First-principles data

Calculations on LaYCu2Sb4 (P4mm, tetragonal) (-1.2% biaxial strain in the (110) plane) with DFT (PBEsol) (remark: doubtful) yield an E(ε) − E(0) of 3.441 meV/atom.
Calculations on ScNbSi2 (Pmn21) (-2.4% biaxial strain in the (010) plane) with DFT (PBEsol) yield an E(ε) − E(0) of 17.34 meV/atom and an average in-plane stress (tensile positive) of -7.150 GPa.
Calculations on GeSi9 (R3m, rhombohedral) (+1.5% biaxial strain in the (0001) plane) with Tersoff (force field) yield an E(ε) − E(0) of 5.880 meV/atom and an average in-plane stress (tensile positive) of 3.041 GPa.
Calculations on Ca2SnSb (Amm2, orthorhombic) (+1.6% biaxial strain in the (010) plane) with MACE-MPA-0 (machine-learned potential) yield an E(ε) − E(0) of 3.342 meV/atom and an average in-plane stress (tensile positive) of 1.071 GPa.
With revPBE, we obtain for rutile TiO2 (-1% biaxial strain in the (001) plane) an E(ε) − E(0) of 2.157 meV/atom and an average in-plane stress (tensile positive) of -3.238 GPa.
Calculations on B1 YN (-4.5% uniaxial strain along [110]) with DFT (PBEsol) yield an E(ε) − E(0) of 29.92 meV/atom and a uniaxial tensile stress (negative in compression) of -15.07 GPa.
With PET-OMat-S (machine-learned potential), we obtain for Co2AgCu2 (R-3m, rhombohedral) (+2.4% biaxial strain in the (0001) plane) an E(ε) − E(0) of 12.20 meV/atom and an average in-plane stress (tensile positive) of 6.029 GPa.
With PET-OMAD-S+D3(BJ) (machine-learned potential), we obtain for NbOCl3 (P42/mnm) (-3.6% biaxial strain in the (001) plane) an E(ε) − E(0) of 6.912 meV/atom and an average in-plane stress (tensile positive) of -1.696 GPa.
Calculations on a nanosheet of Sn3ZnO4 (+1.5% biaxial strain in its plane) with PET-MAD-S 1.6 (machine-learned potential) yield an E(ε) − E(0) of 4.769 meV/atom and a mean in-plane stress (σ_xx + σ_yy)/2 (negative in compression) of 1.353 N/m.
Calculations on delafossite ScCuO2 (R-3m) (+1.5% shear strain between [11-20] and [1-100]) with DFT (PBEsol) yield an E(ε) − E(0) of 0.635 meV/atom and a τ_shear of 1.081 GPa.
With PET-OMat-S+D3(BJ) (machine-learned potential), we obtain for HfZr3Se8 (P-3m1, trigonal) (+1.6% biaxial strain in the (0001) plane, other dimensions held) an E(ε) − E(0) of 5.352 meV/atom and an average in-plane stress (tensile positive) of 2.107 GPa.
Calculations on Sr2ScTaO6 (Amm2) (+5.4% shear strain between [001] and [100]) with SevenNet-l3i5 (machine-learned potential) yield an E(ε) − E(0) of 8.151 meV/atom and a τ_shear of 3.534 GPa.
With SevenNet-0 (machine-learned potential), we obtain for Pb7S4Se3 (R-3m, rhombohedral) (-1% uniaxial strain along [11-20]) an E(ε) − E(0) of 0.364 meV/atom and a uniaxial tensile stress (negative in compression) of -0.411 GPa.
Calculations on Li2TaNbO6 (R3) (-1.5% biaxial strain in the (0001) plane) with DFT (PBEsol) yield an E(ε) − E(0) of 5.684 meV/atom and an average in-plane stress (tensile positive) of -5.132 GPa.
With DFT-LDA, we obtain for Ge2SbAlTe5 (P3m1, trigonal) (+1% biaxial strain in the (0001) plane) an E(ε) − E(0) of 1.571 meV/atom and an average in-plane stress (tensile positive) of 0.903 GPa.
Calculations on WS2 (P63/mmc, hexagonal) (+3% uniaxial strain along [1-100]) with PET-OMat-S+D3(BJ) (machine-learned potential) yield an E(ε) − E(0) of 10.33 meV/atom and a uniaxial tensile stress (negative in compression) of 6.214 GPa.
Calculations on a nanosheet of TiSnSe4 (+4.8% biaxial strain in its plane) with PET-OMat-S (machine-learned potential) yield an E(ε) − E(0) of 34.80 meV/atom and a mean in-plane stress (σ_xx + σ_yy)/2 (negative in compression) of 2.555 N/m.
Calculations on 24R-SiC (R3m) (+2.4% uniaxial strain along [1-100]) with DFT (PBE) yield an E(ε) − E(0) of 8.355 meV/atom and a uniaxial tensile stress (negative in compression) of 10.62 GPa.
Calculations on TaNb3P4 (C2, monoclinic) (-1.5% biaxial strain in the (010) plane) with DFT (PBEsol) yield an E(ε) − E(0) of 8.728 meV/atom and an average in-plane stress (tensile positive) of -6.108 GPa.
With PET-OMat-S (machine-learned potential), we obtain for CoAg3Cu2Sn6 (P-3m1, trigonal) (+3% uniaxial strain along [11-20]) an E(ε) − E(0) of 1.311 meV/atom and a uniaxial tensile stress (negative in compression) of 0.756 GPa.
Calculations on InGaPAs (R3m, rhombohedral) (+1% biaxial strain in the (0001) plane) with DFT (PBE) yield an E(ε) − E(0) of 1.804 meV/atom and an average in-plane stress (tensile positive) of 1.230 GPa.
With non-SCC DFTB (tight binding), we obtain for SiO2 (C2, monoclinic) (+3.6% shear strain between [100] and [010]) an E(ε) − E(0) of 0.557 meV/atom and a τ_shear of 0.394 GPa.
With BLYP+D3(BJ), we obtain for Ga7P3Sb4 (R3m, rhombohedral) (+2% uniaxial strain along [0001], other dimensions held) an E(ε) − E(0) of 3.843 meV/atom and a uniaxial tensile stress (negative in compression) of 2.406 GPa.
Calculations on SiGe2N4 (I-42d, tetragonal) (-1.5% biaxial strain in the (001) plane) with PET-OMat-S (machine-learned potential) yield an E(ε) − E(0) of 4.502 meV/atom and an average in-plane stress (tensile positive) of -4.309 GPa.
With DFT (PBEsol), we obtain for BaAg2O2 (I41/amd) (-0.5% biaxial strain in the (110) plane) an E(ε) − E(0) of 0.362 meV/atom and an average in-plane stress (tensile positive) of -0.574 GPa.
Calculations on Fe8Co5Ni3 (P2/m, monoclinic) (-0.8% biaxial strain in the (001) plane) with EAM (force field) (remark: doubtful: it relaxed to a cell whose proportions differ from the given one's by over 8%) yield an E(ε) − E(0) of 0.704 meV/atom and an average in-plane stress (tensile positive) of -1.234 GPa.
Calculations on BaAg2GeS4 (I-42m, tetragonal) (+3% biaxial strain in the (001) plane) with PET-OMat-S+D3(BJ) (machine-learned potential) yield an E(ε) − E(0) of 12.19 meV/atom and an average in-plane stress (tensile positive) of 2.834 GPa.
With DFT (PBEsol), we obtain for In3AlN4 (C2/m) (+2% uniaxial strain along [001]) an E(ε) − E(0) of 2.881 meV/atom and a uniaxial tensile stress (negative in compression) of 3.998 GPa.
With r2SCAN meta-GGA, we obtain for Ba2ScNbO6 (P4/mmm, tetragonal) (+1% uniaxial strain along [110]) an E(ε) − E(0) of 1.009 meV/atom and a uniaxial tensile stress (negative in compression) of 2.547 GPa.
Calculations on ZnS (P3m1, trigonal) (-2.4% uniaxial strain along [0001]) with SevenNet-0 (machine-learned potential) yield an E(ε) − E(0) of 3.786 meV/atom and a uniaxial tensile stress (negative in compression) of -2.453 GPa.
Calculations on Fe5Ni3 (C222) (-1% biaxial strain in the (001) plane) with EAM (force field) (remark: doubtful: it relaxed to a cell whose proportions differ from the given one's by over 8%) yield an E(ε) − E(0) of 4.150 meV/atom and an average in-plane stress (tensile positive) of -6.277 GPa.
With PET-OMat-S (machine-learned potential), we obtain for C14 Laves phase NbFe2 (+2% biaxial strain in the (0001) plane, other dimensions held) an E(ε) − E(0) of 9.124 meV/atom and an average in-plane stress (tensile positive) of 5.969 GPa.